HSE06 at r²SCAN's lattice gives a pair made of a boron-on-aluminum substitution and interstitial nitrogen in wurtzite AlN (No. 186) (charge state +2, Cs symmetry) a ⟨d(B–N)⟩ over 3 N neighbors of the defect B of 1.459 Å and a mean N–N distance (defect N to 2 neighbours) of 1.402 Å.